Calculated properties

an isolated pair of neutral Cr and Cs atoms, lowest electronic state found, relative to the separate atoms / scalar-relativistic LDA (remark: not checked against measurements) / E_int at R = 0.3 Å 8215.6 eV / E_int at R = 0.35 Å 5552.4 eV / E_int at R = 0.4 Å 3910.6 eV / E_int at R = 0.45 Å 2817.8 eV / E_int at R = 0.5 Å 2033.9 eV / E_int at R = 0.6 Å 1098.1 eV
isolated Ar⁰–Cd⁰ atom pair, lowest electronic state found, relative to the separate atoms / scalar-relativistic PBE0 (remark: not checked against measurements) / E_int at R = 0.25 Å 9069.5 eV / E_int at R = 0.3 Å 6058.8 eV / E_int at R = 0.35 Å 4137.1 eV / E_int at R = 0.4 Å 2894.4 eV / E_int at R = 0.5 Å 1556.2 eV / E_int at R = 0.6 Å 915.3 eV